InNbS3, sheet, +0.75% biaxial strain in its plane by PBEsol+SOC (remark: doubtful) => density of states within about 0.2 eV of the Fermi level 0.367 states/eV per atom
NbP (niobium monophosphide) (F-43m) by revPBE => density of states within about 0.2 eV of the Fermi level 1.116 states/eV per atom, mean Fermi velocity 2.854 10⁵ m/s, energy relative to the I41md structure 915.2 meV/atom
ZrWMo2N4 (P2/m), +2% biaxial strain in (010), no Poisson relaxation by DFT-PBE => density of states within about 0.2 eV of the Fermi level 0.491 states/eV per atom, energy relative to the unstrained cell 20.82 meV/atom, mean in-plane stress, positive in tension 14.63 GPa
MoAs (molybdenum monoarsenide) (I4_1md), +1% biaxial strain in (001), no Poisson relaxation by r²SCAN+rVV10 => density of states within about 0.2 eV of the Fermi level 0.649 states/eV per atom, mean Fermi velocity 3.691 10⁵ m/s